We ran DFT (r2SCAN) on Cu$_4$FeS$_4$ [No. 121] and found that its magnetisation is 0.31 T and its spin polarisation at Fermi level is 100 %.
When Zn$_2$MnSbO$_6$ [No. 11] is calculated with r2SCAN+U, the mean Bader charge (Zn) is 1.36 e, the mean Bader charge (Mn) is 1.87 e, the mean Bader charge (Sb) is 3.04 e and the mean Bader charge (O) is -1.27 e.
When C$_{17}$H$_{18}$O$_3$S [No. 2] is calculated with r2SCAN+rVV10, the mean electron mass is 32.00 electron masses.
When Rb$_3$Ce$_2$MgS$_6$ [No. 12] is calculated with r2SCAN+rVV10, the mean Bader charge (Rb) is 0.80 e, the mean Bader charge (Ce) is 1.96 e, the mean Bader charge (Mg) is 1.71 e and the mean Bader charge (S) is -1.34 e.